crystal  space group  system  method  remark  result
HfSnS₄  #82  -  PBEsol  -  softest optical mode frequency at q = 0 (negative if unstable) 62.45 cm⁻¹; relative permittivity εr (electronic contribution, averaged over directions) 5.834; polarization-averaged long-wavelength refractive index 2.415
Sc2InSe  R-3m  -  HSE06  -  DOS within ~0.2 eV of EF 0.428 states/eV per atom; mean Fermi velocity ⟨vF⟩ 5.110 10⁵ m/s
SiSn  #44  -  MGGAC  -  calculated Eg^dir 0.812 eV
CsKLiBi  #160  -  r²SCAN+rVV10  doubtful  mh* (harmonic average over directions) 0.672 m0
HfMn₃CuZn  #160  -  MACE-MPA-0 (machine-learned potential)  -  compression modulus 135 GPa
RbScF₂Br₂  #123  -  DD-RSH-CAM  -  calculated energy band gap 7.57 eV
IrGeTe₄  #2  -  r2SCAN  -  DOS within ~0.4 eV of EF 0.429 states/eV per atom; highest zone-center phonon frequency of the computed cell 189.5 cm⁻¹
La₃Y₂LuSb₃P₃  #8  -  HSE06  -  DOS within ~0.4 eV of EF 0.108 states/eV per atom
HgCdZn₂Te₄  #115  -  r2SCAN  -  ΔHf -0.46 eV/atom
YRh₂NiB  #123  -2% uniaxial deformation along [100]  PET-MAD-S 1.6 (machine-learned potential)  -  softest optical mode frequency at q = 0 (negative if unstable) 49.65 cm⁻¹
Zr₂Co₂Cu  #71  -  EAM (force field)  -  GH 33.26 GPa; Hill-averaged Young's modulus 92.40 GPa; polycrystalline Poisson's ratio ν (Hill average) 0.389; isotropic aggregate VP 4.816 km/s; shear sound speed (polycrystalline) 2.053 km/s; θD from elastic constants 278.2 K
YScZnAg  P4mm  -  TPSS  -  DOS within ~0.2 eV of EF 0.980 states/eV per atom; mean Fermi velocity ⟨vF⟩ 2.509 10⁵ m/s
ScZrCdZn  P4mm  -  PBEsol+SOC  -  DOS within ~0.2 eV of EF 0.896 states/eV per atom
skutterudite IrSb₃  -  -  PBEsol  without LO-TO splitting  highest phonon wavenumber at q = 0 (without LO–TO splitting) 214 cm⁻¹
YScCS  R3m  -  PET-OMat-S (machine-learned potential)  without LO-TO splitting  highest phonon wavenumber at q = 0 (without LO–TO splitting) 489 cm⁻¹
Mg₃Zn₄S₅Se₂  #160  -  LMBJ  -  effective mass of electrons 0.29 m0
NbPd₆Sn  #123  -  HSEsol+SOC  -  DOS within ~0.2 eV of EF 0.422 states/eV per atom
Si₅GeP₈  #9  -  PET-MAD-S 1.6 (machine-learned potential)  -  GH 35.87 GPa; Hill-averaged Young's modulus 90.41 GPa; highest zone-center phonon frequency of the computed cell 527.4 cm⁻¹; mixing enthalpy with respect to P31c Si₃P₄ and P31c Ge₃P₄ 1.500 meV/atom; polycrystalline Poisson's ratio ν (Hill average) 0.260; isotropic aggregate VP 6.508 km/s
In₃GaP₃As  #38  -  HSE06  -  maximum distance from Ga to its first-shell neighbors 2.500 Å
Cd₂SiGeP₄  #82  -  RPA@r²SCAN  -  mixing enthalpy with respect to I4̄2d CdGeP₂ and I4̄2d CdSiP₂ -1.084 meV/atom
MoPt₂  #71  uniaxial [010] strain of -3%, laterally clamped  r2SCAN  -  softest optical mode frequency at q = 0 (negative if unstable) 120.0 cm⁻¹
KPbSb  #129  -  LDA  without LO-TO splitting  highest phonon wavenumber at q = 0 (without LO–TO splitting) 115 cm⁻¹
Zn₇Rh  #225  -  WC  doubtful  DOS within ~0.2 eV of EF 0.322 states/eV per atom
Ba₂SiGe  #38  -  PBEsol  -  softest optical mode frequency at q = 0 (negative if unstable) 72.36 cm⁻¹